At the G0W0 from r2SCAN (with r2SCAN's spin-orbit coupling added) level, orthorhombic YScSe3 (Cmcm) shows a smallest direct bandgap in single-shot GW (G₀W₀) with spin–orbit effects of 1.80 eV and a smallest vertical gap minus band gap by single-shot GW including spin-orbit effects of 0.50 eV.
At the r2SCAN+rVV10 level, D019 Ti3Ga shows a mass per unit volume of 5.53 g/cm3, a decomposition energy ΔEd (compound minus competing phases) of -3 meV/atom, a crystal binding energy relative to isolated atoms of 4.80 eV per atom and a D(EF) of 0.60 per eV per atom.
At the r2SCAN meta-GGA level, orthorhombic NdNiAl2 (Cmcm) (remark: 4f moments left out) shows a magnetic moment of 0.0 μ_B/atom.
According to the study of doping limits (r2SCAN, against HSE06's band edges), monoclinic LiCuZrTe3 (C2/m) has an EC − EF at the n-type doping limit of 0.40 eV and a p-type doping limit above the VBM of 0.14 eV.
At the r2SCAN meta-GGA level, the (100) face of tetragonal InAsS4 (I-4) shows an E_surf of 0.3 J m-2.
At the G0W0 from r2SCAN (with r2SCAN's spin-orbit coupling added) level, triclinic Pb3(BO3)2 (P-1) shows a smallest direct bandgap in single-shot GW (G₀W₀) with spin–orbit effects of 3.83 eV and a smallest vertical gap minus band gap by single-shot GW including spin-orbit effects of 0.12 eV.
According to r2SCAN meta-GGA, rhombohedral BaLa2Ru (R-3m) has a volume per atom of 40 Å³/atom.
At the r2SCAN meta-GGA level, Ti3Tc (Immm) shows a formation energy from the elements of -0.3 eV per atom.
At the r2SCAN+rVV10 level, Rb4SnO3 (Pbca) shows a modulus of rigidity of 13 GPa and a Young's modulus of 33 GPa.
At the HSE06 hybrid DFT level, triclinic Bi2CdO4 (P-1) shows a calculated direct gap Eg^dir of 3.85 eV and a calculated Eg (with SOC) of 3.33 eV.
At the revTPSS level, orthorhombic Ta3W (Immm) shows a magnetic moment of 0.0 μ_B/atom.
At the r2SCAN+rVV10 level, orthorhombic CdGeAsP (I212121) shows a mass per unit volume of 5.14 g/cm3, a decomposition energy ΔEd (compound minus competing phases) of 5 meV/atom and a crystal binding energy relative to isolated atoms of 3.14 eV per atom.
At the r2SCAN, for its lowest face level, trigonal NiRh2F9 (P321) shows a specific surface energy of 0.49 J m-2 and a WF of 7.82 eV.
At the r2SCAN meta-GGA level, the (111) face of cubic Yb3AlO (Pm-3m) shows an E_surf of 1.2 J m-2.
According to RPA, on RPBE's structures, the (110) surface of Li4Ag4Au (I4/mmm) has an adsorption energy of OH in the random phase approximation of -0.93 eV.
According to r2SCAN+rVV10, tetragonal BaAu2Zn2 (I4/mmm) has a volume per atom of 22 Å³/atom.
At the r2SCAN meta-GGA level, the (103) face of orthorhombic ScZr4N5 (Immm) shows an electron work function of 2.2 eV.
According to G0W0 with spin-orbit coupling, cubic Ca2GeO4 (Fd-3m) has a calculated energy band gap of 5.2 eV.
According to r2SCAN meta-GGA, trigonal MgSb4Te7 (P-3m1) has a mass per unit volume of 5.89 g/cm3, a decomposition energy ΔEd (compound minus competing phases) of 10 meV/atom and a crystal binding energy relative to isolated atoms of 2.59 eV per atom.
At the r2SCAN meta-GGA level, the (001) surface of Ra4Zr3O10 (I4/mmm) shows an E_surf of 0.4 J m-2.
At the r2SCAN meta-GGA level, cubic La4Ge3 (I-43d) (no spin) shows a formation energy from the elements of -1.0 eV per atom.
According to r2SCAN meta-GGA, the (211) surface of C15 ScAl2 (Fd-3m) has an electron work function of 3.9 eV.
According to r2SCAN, against HSE06's band edges, Pb replacing As in cubic ordered Ga0.875Al0.125As (F-43m) has an acceptor ionisation energy (EA − EV) of 0.43 eV and a deepest defect energy level (above the VBM or below the CBM, whichever is closer) of 0.43 eV.
According to r2SCAN meta-GGA, orthorhombic ZnNiPt2O6 (Cmmm) has a modulus of rigidity of 74 GPa and a Young's modulus of 201 GPa.